{"compound": "tetragonal K3CuO3", "space_group": "P42/mnm, tetragonal", "system": "(101) surface", "method": "r²SCAN+U", "IP [eV]": 2.21}
{"compound": "hexagonal ScNb3O6", "space_group": "P6322, hexagonal", "system": "gap: HSE06, wavelength: 1550, thickness: 500", "method": "r²SCAN with independent particles and HSE06's gap, where absorption reaches 1 per μm", "absorption onset (α = 1 μm⁻¹) [eV]": 1.94}